crystal & space group & system & theory & result \\
\hline
Fe-Pt-Ni compound Fe$_3$Pt$_2$Ni & C2/m & (100) slab, 19.2 Å slab & r2SCAN & surface energy 1.5 J/m2 \\
La-Ni-Cu compound LaNiCu$_2$ & P-1 & - & HSE06 & density of states within about 0.2 eV of the Fermi level 0.390 states/eV per atom \\